Within r2SCAN on HSE06 geometries, a silver atom occupying a tin lattice site (AgSn) in rutile tin(IV) oxide (charge -1, spin 1, about D2h symmetry, nucleus: Sn with 6 O at 2.02 to 2.08 Å, 3.72 Å from the atom with the most spin, mean of 4 alike) is found to have a net unpaired spin inside the atomic Voronoi polyhedron of 0.002 electrons.
Within HSE06 hybrid DFT, Ti on Ge's site in Ge4SeS3 (P-1) (an ordered alloy, on the 2i site with 3 S neighbours at a mean 2.44 Å) is found to have a shortest Ti–S separation, defect charge +1 of 2.40 Å, a Ti off-site displacement, q = +1 of 0.61 Å, a shortest Ti–S separation, defect charge 0 of 2.51 Å, a Ti off-site displacement, q = 0 of 0.62 Å, a shortest Ti–S separation, defect charge -2 of 2.49 Å and a Ti off-site displacement, q = -2 of 0.76 Å.
A Zn atom (bonded to 3 O; 3.23 Å from the defect) at interstitial H (charge -1; as a hydroxyl; nearest metals Ga at 2.4 Å, Ga at 2.7 Å, Ga at 2.7 Å, Zn at 2.7 Å and Zn at 2.7 Å) in a-InGaZnO (In:Ga:Zn = 1:3:2) was studied in r2SCAN meta-GGA (remark: such values missed their lab check; a learned potential made the glass; metals trap two of the electrons, and in HSE06 such forms are almost never as stable as charge +1; includes a lasting rearrangement of the glass), where its C_Q(⁶⁷Zn) equals 49.2 MHz and its EFG asymmetry parameter η equals 0.70.
A Co atom (bonded to 7 C) of intact adsorbed CoCp(CO)2 on clean (100) surface of MgO (surface coverage 0.71 nm⁻²) was studied in HSE06 ΔSCF on r2SCAN+rVV10 geometries (remark: its lab check passed, but had no case like this; its calibration, in a metal, may not carry over; less sure, as electrons probably drifted into a level that the hole pulls down; less sure for a transition metal in a compound), where its Co 2p3/2 binding energy (referenced to the vacuum level of the adsorbate-free surface, calibrated to one measured line) equals 786.19 eV.
Within r2SCAN on HSE06 geometries, the vacancy-hafnium pair (VAl–HfAl) in sapphire (aluminum(III) oxide) (charge -3, spin 1/2, about C1 symmetry, nucleus: Hf with 6 O at 1.91 to 2.26 Å, part of the defect and with the most spin) is found to have a net unpaired spin inside the atomic Voronoi polyhedron of 0.666 electrons.
the third intermediate in the aqueous cleavage of the Si-N bond of Si(OH)F2-NHSiH3 (a cluster model of silicon nitride) by F⁻ with NH4⁺ (3 further explicit waters, etchant at 1 mol/L, its parts already together, associative path; at this point: adduct) was studied in ωB97M-V/SMD//B3LYP-D4, where its Wiberg bond order (WBO) of the silicon–nitrogen bond to the leaving group equals 0.37, its intrinsic atomic orbital partial charge on the central silicon atom equals 1.96 e and its leaving N atom charge (IAO) equals -0.94 e.
A vacancy of Si next to interstitial H in 4H-SiC (P63mc) (on the hexagonal site of Si, net spin 1 μB at charge 0 and 2 μB at charge -1) was studied in r2SCAN meta-GGA (remark: may be a broken-symmetry spin state; the spin is unsure; this method missed its lab check), where its trap level Et − Ev (-/0) equals 1.05 eV and its trap depth Ec − Et (-/0) equals 1.56 eV.
The fluorine-aluminum pair (FO–AlLa) in A-lanthanum sesquioxide (charge 0, spin 1/2, on the O site with 6 La at a mean 2.73 Å, about C1 symmetry, nucleus: Al with 4 O at 1.79 to 1.81 Å, part of the defect, 3.95 Å from the atom with the most spin) was studied in DD-PBE0 on HSE06 geometries (remark: the cell is far too small for this state), where its ²⁷Al CQ equals 8.14 MHz and its net unpaired spin inside the atomic Voronoi polyhedron equals 0.004 electrons.